Simulation summary

PET-OMAD-S (machine-learned potential) predicts that NbW3Se2S6 (Pm, No. 6) (remark: doubtful: it includes the strain energy of another functional's geometry) has an alloy formation enthalpy from the Pm parent compounds NbW3Se8 and NbW3S8 of -5.764 meV per atom.